DFT results

r2SCAN+rVV10 predicts that Ni3GeTe2 (space group P63/mmc) has a V/N of 18.1 A^3/atom.